Calculated properties

4H-carborundum, F–B complex (F_i–B_C), 4H polytype, charge -1, spin 1/2, on the quasi-cubic site of C, about Cs symmetry, nucleus: Si with 3 C at 1.88 to 1.90 Å and 1 B at 1.91 Å, 1.91 Å from the atom with the most spin / r2SCAN on HSE06 geometries (remark: this charge is never the stable one) / net spin on the atom (in its Voronoi cell): 0.051 electrons
HfO2 (Pca21), La on Hf's site next to La on Hf's site, charge -1, spin 1/2, about C1 symmetry, nucleus: Hf with 7 O at 1.99 to 2.23 Å, 2.2 Å from the atom with the most spin / r2SCAN on HSE06 geometries (remark: this charge is never the stable one; the defect's images may have set the spin's place; the electron may be partly the host's own) / net spin on the atom (in its Voronoi cell): -0.015 electrons